{"compound": "GeSb2Te4", "space_group": "R3m", "system": "freestanding sheet, 1L", "method": "DFT (LDA)", "remark": "doubtful", "IP [eV]": 4.70}
{"compound": "K2PtCl6-type Rb2TiCl6", "system": "(111)-oriented surface, 11.8 Å thick film", "method": "SCAN", "conduction band minimum below the vacuum level [eV]": 4.55}
{"compound": "tetragonal TlSe", "space_group": "I4/mcm", "system": "(101) surface, 10.8 Å film", "method": "PBE0@PBE", "IP [eV]": 5.64}
{"compound": "ZrSe2", "space_group": "P6_3/mmc", "method": "DFT-PBE", "remark": "doubtful", "density of electronic states g(E) within roughly 0.2 eV on either side of the Fermi level [states/eV per atom]": 0.241}